Simulation summary

crystal	symmetry	case	theory	strain normal to the (0001) plane [%]
InAlO$_3$	#146	+1.5% (0001) biaxial strain	PBEsol	-0.858
RbCd4As3	R-3m	-1% biaxial strain in the (0001) plane	PBE	0.714
Sn8C7Ge	P3m1	+0.8% biaxial strain in the (0001) plane	rev-vdW-DF2	-0.336
ZrMoN$_2$	#166	+1.5% (0001) biaxial strain	PBEsol	-1.652
TaNb$_5$N$_6$	#189	-0.8% (0001) biaxial strain	PBEsol	0.453
beta-tridymite SiO2	P63/mmc	+1.2% biaxial strain in the (0001) plane	PBEsol	-0.870
ordered Sn$_{0.25}$Si$_{0.25}$Ge$_{0.5}$	#156	+1% (0001) biaxial strain	LDA	-0.376
CaSnPbCl$_6$	#149	-2.4% (0001) biaxial strain	PBEsol	3.928
2H-AgInO2	P63/mmc	-3% biaxial strain in the (0001) plane	PBE	1.610
ordered Pb$_3$P$_{0.5}$As$_{1.5}$	#166	+0.5% (0001) biaxial strain	PBEsol	-0.655
Au$_3$Ag$_4$In$_5$	#156	+1% (0001) biaxial strain	PBE+D3(BJ)	-1.286
CuIn$_2$GeO$_6$	#187	+2.4% (0001) biaxial strain	r2SCAN	-2.772
ordered In$_{0.75}$Ga$_{0.25}$Se$_{0.75}$S$_{0.25}$	#156	+1% (0001) biaxial strain	r2SCAN+D3(BJ)	-0.649
Ga$_2$AlAsSb$_2$	#156	+1.5% (0001) biaxial strain	PBEsol	-0.766
CdSnSb$_2$	#160	-4.5% (0001) biaxial strain	PBEsol	4.167
ordered Sc$_{0.5}$Ga$_{0.25}$Al$_{0.25}$N	#156	-1% (0001) biaxial strain	PBEsol	1.074